Simulation summary

MGGAC gives ZnCdN$_{12}$ [P1] an electron effective mass of 1.25 mₑ.
r²SCAN+rVV10+SOC gives ZrPt2S2Te4 [P3m1] (+2.25% biaxial strain in the (0001) plane) a density of electronic states g(E) within roughly 0.2 eV on either side of the Fermi level of 0.438 states/eV per atom, a total energy per atom referenced to zero strain of 9.798 meV atom⁻¹ and a half-trace of the in-plane stress tensor (compression negative) of 2.867 GPa.
GGA-PBEsol predicts that Sr2GaAuN [P4/mmm] has a mean atomic volume of 21.9 Å3/atom.
SCAN predicts that VCo3 [Pm-3m] has a density of electronic states g(E) within roughly 0.2 eV on either side of the Fermi level of 0.589 states/eV per atom and an avg. Fermi velocity v$_{F}$ of 3.224 10⁵ m/s.
r²SCAN gives In2GaAl3P6 [P-4m2] a density of 3.545 g/cm^3, an average nearest-neighbor distance ⟨d$_{NN}$⟩ of 2.406 Å, a unit-cell parameter a of 3.964 Å, a lattice constant c of 16.87 Å and an average nearest-neighbor distance at the 4-coordinate P site of 2.432 Å.
HSEsol gives BaAg$_{2}$ZnSn [Imm2] a density of electronic states g(E) within roughly 0.2 eV on either side of the Fermi level of 0.295 states/eV per atom.
r²SCAN+D3(BJ) predicts that Ti$_{2}$V$_{3}$C$_{4}$ [C2/m] (at 4 GPa) has a mean atomic volume of 10.0 Å3/atom.
r²SCAN predicts that CoPd$_{2}$In$_{2}$ [P3m1] (remark: doubtful) has a compression modulus of 108 GPa.
r²SCAN gives Al$_{4}$NAs$_{3}$ [Amm2] a unit-cell parameter a of 3.783 Å, a unit cell dimension b of 7.604 Å, a lattice constant c of 10.66 Å, a density of 3.754 g/cm^3 and an average nearest-neighbor distance ⟨d$_{NN}$⟩ of 2.189 Å.
GGA-PBEsol predicts that InSb [Cmcm] (+3.6% biaxial strain in the (010) plane, other dimensions held) has a density of electronic states g(E) within roughly 0.4 eV on either side of the Fermi level of 0.425 states/eV per atom, a total energy per atom referenced to zero strain of 22.02 meV atom⁻¹ and a half-trace of the in-plane stress tensor (compression negative) of 2.921 GPa.
SG4 gives Sc6PtAuIn4 [I4/mmm] a density of electronic states g(E) within roughly 0.4 eV on either side of the Fermi level of 0.768 states/eV per atom.
mBEEF predicts that BaSrO4 [Pmmn] (2 + 2 superlattice) has a ΔE$_{f}$ of -2.15 eV atom⁻¹.
GGA-PBEsol gives NbTaRuC [P$\bar{6}$m2] a mean atomic volume of 13.5 Å3/atom.
HISS gives La$_{2}$SnGe [Pm] a mean atomic volume of 29.4 Å3/atom.
r²SCAN+D3(BJ) predicts that gamma-indium monoselenide (at 2 GPa) has a unit-cell parameter a of 3.969 Å, a lattice constant c of 24.46 Å, a density of 5.785 g/cm^3, an average nearest-neighbor distance ⟨d$_{NN}$⟩ of 2.623 Å, a shortest In nearest-neighbour distance of 2.622 Å and a maximum first-shell bond length around indium of 2.755 Å. Experimentally, InSe (rhombohedral, R3m) at ambient pressure has a density of 5.59 g/cm³. Experimentally, InSe (γ, R3m) at ambient pressure has a = 4.002, c = 24.961 Å (single crystal).
DD-RSH-CAM gives tetragonal PbTiO3 [P4mm] a calculated minimum direct band gap of 4.433 eV.
LMBJ gives stannite Cu$_{2}$ZnGeTe$_{4}$ (remark: doubtful: so small a gap may close between the k-points) a calculated E$_{gap}$ of 0.07 eV.
HSE06 predicts that Ga$_{2}$AlBAs$_{4}$ [P3m1] has an electron effective mass of 0.13 mₑ.
r²SCAN+rVV10 predicts that Zr$_{2}$MnCo$_{6}$Sn$_{3}$ [Immm] has a ΔE$_{f}$ of -0.33 eV atom⁻¹.
PET-MAD-S 1.6 (machine-learned potential) predicts that KLi$_{2}$F$_{3}$ [I4/mmm] (remark: without LO-TO splitting) has a top zone-centre optical mode of 500 cm-1.
HSE06 gives VNi2Sn [Fm-3m] (on the lattice of NbNi2Sn) a calculated E$_{gap}$ of 0.00 eV.
r²SCAN+D3(BJ)-ATM predicts that hexagonal zinc metatitanate has a lowest zone-centre optic mode frequency (negative when imaginary) of 140.8 cm-1, an average ε$_{∞}$ of 5.322, a directionally averaged long-wavelength refractive index of 2.307 and a Δn (n$_{e}$ − n$_{o}$) of -0.226.
r²SCAN+D3(BJ) predicts that RuRhSn$_{4}$ [I422] (remark: doubtful) has a density of electronic states g(E) within roughly 0.4 eV on either side of the Fermi level of 0.425 states/eV per atom and an enthalpy of mixing ΔH$_{mix}$ from the I4/mcm end members RuSn$_{2}$ and RhSn$_{2}$ of -8.488 meV atom⁻¹.
MACE-MPA-0 (machine-learned potential) gives Ge$_{3}$Sn$_{2}$C$_{3}$ [Fmm2] (remark: without LO-TO splitting) a top zone-centre optical mode of 488 cm-1.